Calculated properties

HfMoS3Te (space group P3m1, trigonal), at 2 GPa / HSE12s / D(E) averaged from about 0.2 eV below to about 0.2 eV above E_F: 0.434 states/eV per atom